First-principles data

When SiGe [Pm] (-3% axial strain along [001] at fixed cross-section) is calculated with PBEsol, the strain energy per atom is 10.19 meV/atom and the uniaxial stress (+ tensile, − compressive) is -5.112 GPa.
When Mg3ZnO4 [C2/m] (-2.4% biaxial strain in the (001) plane) is calculated with PET-OMAD-S+D3(BJ) (machine-learned potential), the strain energy per atom is 12.67 meV/atom and the mean in-plane stress (negative in compression) is -9.490 GPa.
When Ge3Si5 [Cmm2] (uniaxial [010] strain of -0.8%) is calculated with MACE-MPA-0 (machine-learned potential), the strain energy per atom is 0.517 meV/atom and the uniaxial stress (+ tensile, − compressive) is -0.965 GPa.
We ran MACE-MPA-0 (machine-learned potential) on Ba3ZrTi2O9 [P4/mmm] (under +3% shear between [110] and [001]) (remark: doubtful: the cells may differ in a second way, such as a distortion that only some of them made, so their differences needn't come from the stated change) and found that its strain energy per atom is -8.187 meV/atom.
We ran PBEsol on Ba2HfZrO6 [P4/mmm] (uniaxial [110] strain of -1%) and found that its strain energy per atom is 1.213 meV/atom and its uniaxial stress (+ tensile, − compressive) is -2.473 GPa.
When InFe2GaO6 [P-3m1] (+1.5% biaxial strain in (10-10), no Poisson relaxation) is calculated with MACE-MPA-0 (machine-learned potential), the strain energy per atom is 4.849 meV/atom and the mean in-plane stress (negative in compression) is 4.282 GPa.
When WMoN2 [Pmc2_1] ((010) in-plane biaxial strain of -1.6%) is calculated with PET-MAD-S 1.6 (machine-learned potential), the strain energy per atom is 8.961 meV/atom and the mean in-plane stress (negative in compression) is -8.938 GPa.
We ran PET-OMat-S (machine-learned potential) on wurtzite AlSb [P6_3mc] (-2.25% axial strain along [0001] at fixed cross-section) and found that its strain energy per atom is 4.950 meV/atom and its uniaxial stress (+ tensile, − compressive) is -2.404 GPa.